| Crystal | Functional | Valence band lineup (InSe measured from LiZnN) [eV] | Conduction band lineup (InSe measured from LiZnN) [eV] |
|---|---|---|---|
| indium monoselenide (0001) [R3m] on top of lithium zinc nitride (110) [F4̄3m] | r2SCAN+rVV10 with HSE06 band edges | -0.880 | -1.66 |